Computed values

Sr2Cu(SeO3)2Cl2 in No. 14
functional: r2SCAN
elastic stiffness constant C44: 28.8 GPa
elastic stiffness constant C55: 25.5 GPa
elastic stiffness constant C66: 33.7 GPa
elastic stiffness constant C15: -7.6 GPa
elastic stiffness constant C25: 5.6 GPa
elastic stiffness constant C35: 3.0 GPa

Ag2GeO3 in No. 19
functional: r2SCAN
elastic stiffness constant C44: 21.6 GPa
elastic stiffness constant C55: 20.1 GPa
elastic stiffness constant C66: 23.7 GPa

ordered Hf0.5Zr0.5Rh3 in No. 123
functional: r2SCAN
elastic stiffness constant C11: 421 GPa
elastic stiffness constant C12: 107 GPa
elastic stiffness constant C13: 177 GPa
elastic stiffness constant C33: 350 GPa
elastic stiffness constant C44: 157 GPa
elastic stiffness constant C66: 86.7 GPa

Y6BiSb2Te3 in No. 12
functional: r2SCAN+rVV10
elastic stiffness constant C11: 149 GPa
elastic stiffness constant C12: 20.1 GPa
elastic stiffness constant C13: 24.0 GPa
elastic stiffness constant C22: 114 GPa
elastic stiffness constant C23: 62.9 GPa
elastic stiffness constant C33: 108 GPa

MgMn2Ge4O12 in No. 5
functional: r2SCAN+U
elastic stiffness constant C46: -9.5 GPa

AgOF2 in No. 5
functional: r2SCAN+rVV10
elastic stiffness constant C46: 0.9 GPa

Cs2SiTe4 in No. 12
functional: r2SCAN+rVV10
elastic stiffness constant C11: 27.5 GPa
elastic stiffness constant C12: 6.0 GPa
elastic stiffness constant C13: 10.6 GPa
elastic stiffness constant C22: 29.1 GPa
elastic stiffness constant C23: 4.4 GPa
elastic stiffness constant C33: 22.9 GPa

C19H25NO8 in No. 1
functional: r2SCAN+rVV10
elastic stiffness constant C24: -5.5 GPa
elastic stiffness constant C25: -0.4 GPa
elastic stiffness constant C26: 0.9 GPa
elastic stiffness constant C34: -7.6 GPa
elastic stiffness constant C35: 2.8 GPa
elastic stiffness constant C36: -2.0 GPa